grain-boundary Zn in bcc Mo (Σ5 (001) twist) (solute coverage 1.01 atoms/nm²) was studied in r²SCAN (remark: this method missed its lab check), where its lowest segregation energy E_seg,min with respect to the most stable solute site in bulk Mo (negative if bound) equals -0.56 eV.

Within r²SCAN, Ti diffusion along the coincidence interface of Mo(001) with TiN(001) (matched at 8:9 surface cells, rotated by 45°, TiN strained by -0.7% and -0.7%) (remark: this method missed its lab check; an idealized interface) is found to have an energy of the segregated solute minus that at its most stable site in bulk Mo of -0.25 eV.